DFT results

## Zr3AlC2 MAX phase (space group P6_3/mmc, no. 194), neutral vacancy on the Al sublattice (V_Al)
r²SCAN results
change in net magnetic moment per vacancy: 0.00 μ_B

## NbO(AsO4) (space group Pna21), neutral O vacancy
r²SCAN results
change in net magnetic moment per vacancy: 0.00 μ_B

## orthorhombic CdThSe3 (space group Cmcm, no. 63), neutral vacancy on the Se sublattice (V_Se)
r²SCAN+rVV10 results
change in net magnetic moment per vacancy: 0.00 μ_B

## triclinic Mn10AlSi9N20 (space group P1, no. 1), neutral vacancy on the N sublattice (V_N)
r²SCAN results
change in net magnetic moment per vacancy: -1 μ_B

## tetragonal CsAuI3 perovskite (space group I4/mmm), neutral I vacancy
r²SCAN+rVV10 results
change in net magnetic moment per vacancy: 1 μ_B

## Sr2CrWO6 double perovskite (space group I4/m, no. 87), neutral vacancy on the O sublattice (V_O)
r²SCAN results
change in net magnetic moment per vacancy: 0.00 μ_B

## tetragonal ordered Mg0.5Cd0.5Se (space group I-42d, no. 122), neutral vacancy on the Se sublattice (V_Se)
r²SCAN+rVV10 results
change in net magnetic moment per vacancy: 0.00 μ_B

## monoclinic K6FeW2O12 (space group C2/m, no. 12), neutral vacancy on the O sublattice (V_O)
r²SCAN+U results
change in net magnetic moment per vacancy: 0.00 μ_B

## triclinic La4Si4O13 (space group P-1, no. 2), neutral vacancy on the Si sublattice (V_Si)
r²SCAN results
change in net magnetic moment per vacancy: 0.00 μ_B

## cubic Ag2Ir2O7 (space group Fd-3m, no. 227), neutral vacancy on the O sublattice (V_O)
r²SCAN results
change in net magnetic moment per vacancy: -5.23 μ_B

## orthorhombic Cs12LiAg5BiTa5Te24 (space group F222, no. 22), neutral vacancy on the Ag sublattice (V_Ag)
r²SCAN results
change in net magnetic moment per vacancy: 0.78 μ_B

## rhombohedral MnScTi2O6 (space group R3, no. 146), neutral vacancy on the O sublattice (V_O)
r²SCAN results
change in net magnetic moment per vacancy: 0.35 μ_B

## monoclinic Sc7Ga(AsO4)8 (space group C2/m, no. 12), neutral vacancy on the O sublattice (V_O)
r²SCAN results
change in net magnetic moment per vacancy: 0.00 μ_B

## tetragonal LaAu2Ge2 (space group I4/mmm, no. 139), neutral vacancy on the La sublattice (V_La)
r²SCAN results
change in net magnetic moment per vacancy: 0.00 μ_B

## rhombohedral Li3SiS (space group R-3m, no. 166), neutral vacancy on the S sublattice (V_S)
r²SCAN results
change in net magnetic moment per vacancy: 0.00 μ_B

## cadmium silicon phosphide chalcopyrite, neutral vacancy on the Cd sublattice (V_Cd)
r²SCAN results
remark: unsure
change in net magnetic moment per vacancy: 0.00 μ_B

## rhombohedral Tl2ZrTeO6 (space group R3, no. 146), neutral vacancy on the O sublattice (V_O)
r²SCAN results
change in net magnetic moment per vacancy: 0.00 μ_B

## rhombohedral BaPdPt2 (space group R-3m, no. 166), neutral vacancy on the Pd sublattice (V_Pd)
r²SCAN results
change in net magnetic moment per vacancy: 0.00 μ_B

## SiTeO5 (space group C2/c), neutral O vacancy
r²SCAN results
change in net magnetic moment per vacancy: 0.00 μ_B

## orthorhombic Mg3NiO4 (space group Cmmm, no. 65), neutral vacancy on the O sublattice (V_O)
r²SCAN+U results
change in net magnetic moment per vacancy: 0.00 μ_B

## RbAlTi3O8 (space group Cm), neutral O vacancy
r²SCAN results
change in net magnetic moment per vacancy: 2 μ_B

## trigonal Al2WO6 (space group P321, no. 150), neutral vacancy on the O sublattice (V_O)
r²SCAN+U results
change in net magnetic moment per vacancy: 2 μ_B

## monoclinic La4CuAu2As8 (space group C2, no. 5), neutral vacancy on the La sublattice (V_La)
r²SCAN results
change in net magnetic moment per vacancy: 0.00 μ_B

## SrLa3Al4O12 (space group P4/mmm), neutral O vacancy
r²SCANh results
change in net magnetic moment per vacancy: 0.00 μ_B

## Ca3CdSe4 (space group I4/mmm), neutral Se vacancy
r²SCAN+rVV10 results
change in net magnetic moment per vacancy: 0.00 μ_B

## monoclinic K2MnBAsO6 (space group P2_1, no. 4), neutral vacancy on the O sublattice (V_O)
r²SCAN+U results
change in net magnetic moment per vacancy: 0.00 μ_B

## orthorhombic TlAgCd2Se4 (space group Pmn2_1, no. 31), neutral vacancy on the Ag sublattice (V_Ag)
r²SCAN+rVV10 results
change in net magnetic moment per vacancy: 0.00 μ_B

## monoclinic ordered Sn0.5Ge0.5I2 (space group P2/m, no. 10), neutral vacancy on the Sn sublattice (V_Sn)
r²SCAN results
change in net magnetic moment per vacancy: 0.00 μ_B

## trigonal Hg3Mo8Se16 (space group P-3m1, no. 164), neutral vacancy on the Se sublattice (V_Se)
r²SCAN+rVV10 results
change in net magnetic moment per vacancy: 0.00 μ_B

## rhombohedral CdAl4P4Se (space group R3m, no. 160), neutral vacancy on the Se sublattice (V_Se)
r²SCAN results
change in net magnetic moment per vacancy: 0.00 μ_B

## Ag5V2O8 (space group P-4), neutral O vacancy
r²SCAN results
change in net magnetic moment per vacancy: -2.31 μ_B

## Sr10Sb2Te7 (space group Cmcm), neutral Te vacancy
r²SCAN+rVV10 results
change in net magnetic moment per vacancy: 0.00 μ_B